Simulation summary

- CsTlSiSe2S (C2/m, No. 12): r²SCAN+rVV10 shifted to the HSE06 gap refractive index at 589 nm (along b) 2.33, refractive index at 589 nm (at 20° from a) 2.41, refractive index at 589 nm (at 58° from c) 2.53
- La3Y2Sb3 (P63/mcm): r²SCAN+rVV10 nearest neighbours (La–Sb) 3.21 Å, nearest neighbours (Y–Y) 3.27 Å
- Ga4Al2O9 (P-3c1, No. 165): HSE06 calculated band gap 5.56 eV
- Co2B2O5 (P-1, No. 2): r²SCAN+U bulk over shear modulus 2.82, longitudinal sound speed 7.06 km/s, transverse sound speed 3.46 km/s, mean sound speed 3.89 km/s, Debye temperature 542 K, minimum lattice thermal conductivity 1.7 W/(m K)